Computed values

trigonal Ac2Ti3O9 (10-12) surface in P-3m1, #164
functional: r²SCAN
specific surface energy: 1.1 J m⁻²

orthorhombic Mn2TiTe4 in Pnma, #62
functional: r²SCAN
remark: the magnetic order is undecided
largest atom-resolved magnetic moment: 4.27 μB
saturation magnetization: 0.00 T
absolute value of the spin polarization at EF: 0.00 %
FM stabilisation energy against the most favourable competing order: -15 meV per magnetic atom

hexagonal Ni2Sn in P63/mmc, #194
functional: PBEsol
average volume per atom: 13 Å³/atom

hexagonal Nb12Al5SiC6 in P-62m, #189
functional: r²SCAN
E_form: -0.6 eV/atom

orthorhombic MgMnGa2N4 in Pmn21, #31
functional: r²SCAN
ρ_calc: 4.91 g/cm3
energy above the lowest-energy combination of other phases: 198 meV atom⁻¹
crystal binding energy relative to isolated atoms: 4.27 eV/atom
total DOS at the Fermi energy: 0.12 per eV per atom

CsLiTiAs2 in I-4m2
functional: r²SCAN+rVV10
E_form: -0.9 eV/atom

TlIn2Ga2O6(AsO4) in R-3
functional: HSE06
calculated VBM–CBM gap: 2.5 eV

monoclinic K3BiO (0 0 1) surface in C2/m, #12
functional: r²SCAN+rVV10
specific surface energy: 0.2 J m⁻²

cubic FePd6Cu (3 1 1) surface in Fm-3m, #225
functional: r²SCAN
specific surface energy: 1.8 J m⁻²

orthorhombic CuSi2O5 in Pnma, #62
functional: r²SCAN+U+rVV10
E_form: -2.5 eV/atom

Tl2Mg12Cd4InAlSe18 in Pm
functional: r²SCAN
r2SCAN electronic dielectric constant: 5.29

tetragonal ScCo2Si2 (1 0 5) surface in I4/mmm, #139, spin polarisation off
functional: r²SCAN
E_vac − EF: 4.2 eV